Calculated properties

ordered Ga₀.₄Al₀.₆P (I-4m2) (cell parameters taken from Ga₂Al₃As₅) was studied in M06, where its theoretical band gap equals 2.61 eV. ordered PbS₀.₂₅Se₀.₇₅ (P4/mmm) was studied in DFT (r2SCAN), where its heat of formation equals -0.67 eV per atom. Within hybrid DFT (HSE06), Cd4Hg2Se2TeS3 (C2) is found to have a shortest Cd–neighbor distance in the first coordination shell of 2.561 angstrom and a longest center-to-vertex distance in the Cd coordination polyhedron of 2.795 angstrom. ordered Mg₀.₄Zn₀.₆O (Imm2) was studied in DFT (PBEsol), where its effective mass of electrons equals 0.24 m₀. C1 N2 Si1 (Pmn2₁) (under biaxial strain of +3% in the (001) plane, other dimensions fixed) was studied in r2SCAN+D3(BJ)-ATM, where its mean electronic dielectric constant ε∞ equals 5.238 and its orientationally averaged refractive index in the long-wavelength limit equals 2.289. ordered Ba₀.₅Sr₀.₅AuGaSn₂ (Amm2) was studied in PET-OMat-S (machine-learned potential), where its Hill shear modulus equals 17.78 GPa, its VRH Young's modulus equals 47.78 GPa, its Poisson's ratio (Voigt–Reuss–Hill average) equals 0.344, its longitudinal wave velocity of the polycrystalline aggregate equals 3.113 km s⁻¹, its transverse sound velocity vt of the polycrystalline aggregate equals 1.518 km s⁻¹ and its ΘD (elastic) equals 170.2 K. Within PBEsol+DMFT, NiCu2In (P4/mmm) is found to have a largest long-lived d-shell local moment in the paramagnetic state of 0.077 μ_B, a max. d-shell μ_inst of 0.951 μ_B and a quasiparticle mass enhancement factor m*/mb of 1.236. magnesium cadmium mercury sulfide (MgCd₃Hg₂S₆) (P3m1) (uniaxially strained by -0.8% along [11-20]) was studied in SevenNet-l3i5+D3(BJ) (machine-learned potential), where its E(ε) − E(0) equals 0.187 meV atom⁻¹ and its σ (uniaxial, tension positive) equals -0.301 GPa. Pd2InGa (Fm-3m) was studied in DFT (PBEsol), where its average DOS within approximately ±0.2 eV of the Fermi level equals 0.371 states/eV per atom, its average Fermi velocity equals 8.848 10⁵ m/s, its Hill shear modulus equals 18.84 GPa, its VRH Young's modulus equals 54.15 GPa, its elastic constant C11 equals 159.3 GPa and its elastic constant C12 equals 134.2 GPa. barium cobalt nickel antimonide (BaCoNiSb₂) (I-4m2) was studied in DFT (PBEsol), where its wavenumber of the lowest-lying optical phonon at the Brillouin zone centre (negative if imaginary) equals -42.85 cm-1. vanadium(III) chloride (R-3c) was studied in DFT (r2SCAN), where its average DOS within approximately ±0.4 eV of the Fermi level equals 0.330 states/eV per atom, its spin polarization near EF equals 100 % and its maximum local spin moment equals 1.873 μ_B. LiLa2AuO2Te2 (P-4m2) (+0.75% biaxial strain in the (001) plane) was studied in r2SCAN+D3(BJ), where its wavenumber of the lowest-lying optical phonon at the Brillouin zone centre (negative if imaginary) equals 33.13 cm-1, its mean electronic dielectric constant ε∞ equals 7.681 and its orientationally averaged refractive index in the long-wavelength limit equals 2.772.